Q: What does N12 give for a (001)-oriented surface of NbVSi in Pnma, orthorhombic (15.7 Å film)?
A: The work function φ is 3.9 eV.

Task: estimate the HSE06 result for the (110) surface of MgAuAg3 in Cmcm (7.9 Å film) (remark: doubtful: the k-mesh, or the interpolation on it, may be too coarse).
Answer: work function φ 3.9 eV

Q: What does WC give for a (100)-oriented surface of PtAg₃ in I4/mmm, tetragonal (8.1 Å film)?
A: The work function φ is 4.7 eV.

Task: estimate the PBEsol result for the (10-10) surface of CoAg2Cu3 in P-3m1 (9.2 Å film).
Answer: work function φ 4.5 eV

Task: estimate the optPBE-vdW result for a (101̄1)-oriented surface of Ca₄Ag₂Ga in R3̄m, rhombohedral (13.1 Å film).
Answer: work function φ 2.9 eV

Task: estimate the r2SCAN result for a (112̄0)-oriented surface of FeCo₃Pd₂ in P3̄m1, trigonal (7.8 Å film).
Answer: work function φ 4.4 eV

Task: estimate the MS-B86bl result for a thin (0001)-oriented layer of CoCu₄ (about 10 Å thick ({111} on the underlying cubic axes), with Ru for the outermost Cu).
Answer: work function φ 5.5 eV

Q: What does HSE12s give for the (010) surface of NbPdSi in Pnma (3.7 Å film)?
A: The work function φ is 4.4 eV.

Task: estimate the LDA result for a thin (0001)-oriented layer of Ta₂WCo₉ (about 12 Å thick ({111} on the underlying cubic axes), with Ir for the outermost Co).
Answer: work function φ 5.0 eV

Task: estimate the r2SCAN result for a (100)-oriented surface of CoSi in Pnma, orthorhombic (5.3 Å film).
Answer: work function φ 4.9 eV
When CoSi (P213) is measured, the work function is 4.87 eV (polycrystal).

Q: What does r2SCAN give for a (100)-oriented surface of CaMgGa₃ in I4̄m2, tetragonal (4.2 Å film)?
A: The work function φ is 3.3 eV.

Task: estimate the HSE06 result for a (110)-oriented surface of RhPt₂Zn₃ in P4/mmm, tetragonal (10.7 Å film).
Answer: work function φ 4.9 eV